{"compound": "YBi2TaO7", "space_group": "Imma", "method": "DFT (r2SCAN)", "single-crystal elastic constant C11 [GPa]": 206, "single-crystal elastic constant C12 [GPa]": 107, "single-crystal elastic constant C13 [GPa]": 88.2, "single-crystal elastic constant C22 [GPa]": 369, "single-crystal elastic constant C23 [GPa]": 125, "single-crystal elastic constant C33 [GPa]": 236}
{"compound": "Sc2MoRh9", "space_group": "P4/mmm", "method": "DFT (r2SCAN)", "reflectivity for light of wavelength 450 nm [%]": 59, "reflectivity for light of wavelength 550 nm [%]": 68, "reflectivity for light of wavelength 633 nm [%]": 70, "reflectivity for light of wavelength 650 nm [%]": 70}
{"compound": "Tb2Au2Sn", "space_group": "P4/mbm", "method": "DFT (r2SCAN)", "main component Vzz of the EFG tensor at Sn [×10²¹ V/m²]": 3.11, "tin electric field gradient (EFG) asymmetry parameter": 0.00}
{"compound": "MoB2O6", "space_group": "Ibam", "method": "DFT (r2SCAN)", "enthalpy of formation [eV/atom]": -2.24}
{"compound": "ZrNb2Mo2", "space_group": "Cmcm", "method": "DFT (r2SCAN)", "shear modulus μ [GPa]": 40.9, "elastic modulus (E) [GPa]": 114, "Poisson ratio": 0.39, "crystallographic density Dx [g/cm3]": 8.77, "bulk modulus B [GPa]": 172, "elastic anisotropy index Aᵁ": 2.7}
{"compound": "Sr2Zn4AlSi3", "space_group": "P-4m2", "method": "DFT (r2SCAN)", "mean atomic volume [Å3/atom]": 19.2}
{"compound": "ordered Ba0.5Sr0.5Ge2", "space_group": "Immm", "method": "DFT (r2SCAN)", "reflectivity for light of wavelength 450 nm [%]": 45, "reflectivity for light of wavelength 550 nm [%]": 36, "reflectivity for light of wavelength 633 nm [%]": 36, "reflectivity for light of wavelength 650 nm [%]": 36}
{"compound": "Ca2ZnZrS5", "space_group": "Cmc2_1", "method": "DFT (r2SCAN)", "main component Vzz of the EFG tensor at Zn [×10²¹ V/m²]": 6.91, "zinc electric field gradient (EFG) asymmetry parameter": 0.55, "modulus of the zinc nuclear quadrupole coupling e²Qq/h [MHz]": 20.4, "highest ν_NQR(Zn) [MHz]": 5.81, "main component Vzz of the EFG tensor at Zr [×10²¹ V/m²]": -3.58, "zirconium electric field gradient (EFG) asymmetry parameter": 0.47}
{"compound": "Y5AsS4", "space_group": "Immm", "method": "DFT (r2SCAN)", "imaginary part of the interband dielectric function at 0.5 eV": 21, "imaginary part of the interband dielectric function at 0.75 eV": 5.7, "imaginary part of the interband dielectric function at 1 eV": 2.6, "imaginary part of the interband dielectric function at 1.25 eV": 1.6, "imaginary part of the interband dielectric function at 1.5 eV": 1.2, "imaginary part of the interband dielectric function at 2 eV": 0.99}
{"compound": "Sc6RuCu5", "space_group": "Cmmm", "method": "DFT (r2SCAN)", "reflectivity for light of wavelength 450 nm [%]": 40, "reflectivity for light of wavelength 550 nm [%]": 42, "reflectivity for light of wavelength 633 nm [%]": 42, "reflectivity for light of wavelength 650 nm [%]": 42}
{"compound": "CoPt(NH3)4(C2O4)2·4H2O", "space_group": "I222", "method": "r²SCAN+U+rVV10", "Pt 5d PDOS per atom integrated over occupied states": 8.6, "occupied Pt 5d band centre relative to the VBM [eV]": -0.88, "C 2p PDOS per atom integrated over occupied states": 1.9, "occupied C 2p band centre relative to the VBM [eV]": -6.73, "O 2p PDOS per atom integrated over occupied states": 4.8, "occupied O 2p band centre relative to the VBM [eV]": -4.03}
{"compound": "Zr5Co4Ru", "space_group": "P4/mmm", "method": "DFT (r2SCAN)", "enthalpy of formation [eV/atom]": -0.39}
{"compound": "AuAs3", "space_group": "Pmm2", "method": "DFT (r2SCAN)", "volume-normalized absorption cross section of a small nanosphere in water (400–700 nm) [μm²/μm³]": 8.7, "volume-normalized absorption cross section of a small nanosphere in water (700–1350 nm) [μm²/μm³]": 3.5}
{"compound": "Y2ScIn2", "space_group": "P4/mbm", "method": "DFT (r2SCAN)", "remark": "metallic, and in good metals electrons carry most of the heat", "K/μ": 1.41, "P-wave velocity VP [km/s]": 4.75, "vt [km/s]": 2.87, "mean sound speed [km/s]": 3.17, "Debye temp. [K]": 313, "minimum lattice contribution to the thermal conductivity [W/m-K]": 0.64}
{"compound": "BaSrRuO4", "space_group": "I4mm", "method": "DFT (r2SCAN)", "Ba 5d contribution to N(EF) in states per eV per Ba atom": 0.037, "Sr 4d contribution to N(EF) in states per eV per Sr atom": 0.035, "Ru 4d contribution to N(EF) in states per eV per Ru atom": 1.15, "O 2p contribution to N(EF) in states per eV per O atom": 0.13}
{"compound": "SmRuSi", "space_group": "P4/nmm", "method": "DFT (r2SCAN)", "Sm 5d PDOS per atom integrated over occupied states": 2.1, "occupied Sm 5d band centre relative to EF [eV]": -2.08, "Ru 4d PDOS per atom integrated over occupied states": 7.5, "occupied Ru 4d band centre relative to EF [eV]": -2.51, "Si 3p PDOS per atom integrated over occupied states": 2.8, "occupied Si 3p band centre relative to EF [eV]": -3.12}